First-principles data

[PBEsol] Chevrel-phase Mo6InSe8 (space group No. 148), (0001) biaxial strain, ε = -1%: out-of-plane strain ε⊥ for the (0001) orientation = 0.640 %